DFT results

ZnSeF in C2, (100)-oriented surface, 17.0 Å thick film / MVS / ionization potential (IP) 6.1 eV
KScSeTe in R3m, (11-20)-oriented surface, 6.1 Å thick film / HSE03 / ionization potential (IP) 4.6 eV